Crystal  Space group  Method  Remark  Mixing enthalpy with respect to C2/m Au4Ag2Cd3 and C2/m Au4Ag2Sn3 [meV per atom]
Au4Ag2Cd2Sn  C2/m  BEEF-vdW  doubtful: the cell and its end members may not have kept one structure  1.891